Calculated properties

formula & space group & system & functional & remark & result \\
\hline
Ni5InP & P4/mmm & neutral In vacancy, 28-atom cell & r2SCAN+rVV10 & - & density of states within about 0.4 eV of the Fermi energy 0.866 states/eV per atom \\
LiCu2Ag2Zn4 & Immm & - & DFT (LDA) & doubtful: it includes the strain energy of another functional's geometry & energy of mixing ΔE_mix (reference states: LiAg4Zn4 and LiCu4Zn4, both in space group I4/mmm) 25.07 meV/atom \\
MnCo2Al & P4/mmm & neutral point defect V(Co), cell size N_atoms = 32 & DFT-r2SCAN & - & density of states within about 0.4 eV of the Fermi energy 0.616 states/eV per atom; spin polarization ratio near the Fermi energy 10.94 %; total spin magnetic moment of the cell 35.8 μ_B; maximum site-projected spin moment 3.291 μ_B \\
CrSi4P4 & P1 & neutral point defect V(P) (site 3 of 4), cell size N_atoms = 36 & HISS & - & density of states within about 0.4 eV of the Fermi energy 0.117 states/eV per atom; spin polarization ratio near the Fermi energy -72.66 %; total spin magnetic moment of the cell 11 μ_B; maximum site-projected spin moment 3.249 μ_B \\
V18Cu2NiP3 & P3 & - & DFT-PBEsol & - & density of states within about 0.4 eV of the Fermi energy 1.125 states/eV per atom; energy of mixing ΔE_mix (reference states: V6NiP and V6CuP, both in space group P3) 0.730 meV/atom \\
LaCuO3 & P2_1/c & neutral point defect V(O) (site 3 of 3), supercell size: 40 atoms, reference: pure elements & DFT-r2SCAN & - & energy of formation 1.59 eV \\
GeCu2O4 & C2/c & point defect Ag(Cu), 1 out of 8 & DFT-r2SCAN & - & maximum site-projected spin moment 0.685 μ_B \\
Cu2CdO4 & Fd-3m & - & DFT (LDA) & - & density of states within about 0.4 eV of the Fermi energy 0.973 states/eV per atom \\